DFT results

clean Si(001)-2×1, gain peak (mostly the Ge-H stretch of GeH bonded to three Si) in the infrared difference spectrum (after less before, reacting groups only, field normal to the surface, 20 cm-1 line width) of the step SiH3CH3(g) → SiH2CH3* + H* (at neighbouring atoms of two dimers in one row (bare Ge and bare Ge)), 2.4 nm² cell; r2SCAN+rVV10 (remark: the product may have lower forms); harmonic normal-mode frequency: 2055 cm⁻¹
α-quartz silica, arsenic on the silicon site neighboring boron on the silicon site (As_Si–B_Si), charge 0, C1 symmetry, local vibrational mode: the 2nd highest of 3, in a phonon gap; RPBE at r2SCAN's lattice (remark: its lab check passed, but had no case like this; the structure may be metastable in r2SCAN); mode frequency (harmonic): 888 cm⁻¹
HfO2(-111) (monoclinic, hydroxylated, terminal OH 2.3/nm², bridging OH 2.3/nm²), band of the bend of OH bonded to two Hf (the higher in wavenumber of 2 such; one mode per cell) at the reacting site after the step O-H* + SiMe2(NMe2)2 → O-SiMe2(NMe2)* + HNMe2, simulation cell of 1.3 nm²; r2SCAN+rVV10 (remark: such values missed their lab check in r2SCAN+rVV10; the product may have lower forms); harmonic normal-mode frequency: 934 cm⁻¹; harmonic frequency of the deuterated isotopologue (D replacing H): 682 cm⁻¹
NH2/NH-terminated β-Si3N4(0001) (6.0 NH2 nm⁻², 6.0 NH nm⁻²), band of the rock of NH2 bonded to Si (mixed with the Si-N stretch of NH2 bonded to Si; motion of the slab's own bonds; the higher in wavenumber of 2 such; 6 modes per cell) at the reacting site after the step N-MoF5* + NH3 → N-MoF4(NH2)* + HF (earlier: MoF6 binds at N-H and loses F as HF; one surface proton had also moved), simulation cell of 1.5 nm²; DFT-PBEsol (remark: such values missed their lab check in r2SCAN+rVV10; the product may have lower forms; less sure, as it couples to atoms that were held); intensity-weighted mean harmonic frequency: 857 cm⁻¹